ordered Mg0.5Cd0.5S0.5Se0.5 (11-20) (space group P3m1), 6.3 Å thick
functional: HSE06
IP: 6.7 eV

germanium (100) (space group P4_2/mnm), 11.2 Å layer with hydrogen surface passivation
functional: PBEsol
IP: 5.0 eV

Cu2ThP2 (11-20) (space group P-3m1), 7.9 Å thick
functional: HSE06
IP: 3.9 eV

B3PAsSb (010) (space group Cm), 6.8 Å thick
functional: HSE06
IP: 5.8 eV

HgCd2Se2Te (010) (space group Cm), 6.6 Å thick
functional: SG4
IP: 5.3 eV

Rb2PoCl6 (101) (space group I4/m), 6.0 Å thick
functional: LDA
IP: 7.0 eV

B2PSb (11-20) (space group R3m), 6.9 Å thick
functional: LDA
IP: 5.3 eV

ZnMg2S2Se (100) (space group Cmc2_1), 17.9 Å thick
functional: r2SCAN
IP: 6.2 eV